First-principles data

When an O vacancy near the interface of amorphous Al2O3 on amorphous SiO2 (5.2 Å into the amorphous Al2O3 from interface 1, at a site bonded to 4 Al) is calculated with TASK (remark: one site in one model; a metastable level in HSE06; the same calculation in HSE06 missed its lab check), the (0/-1) charge transition level above the a-Al₂O₃ VBM is 4.76 eV.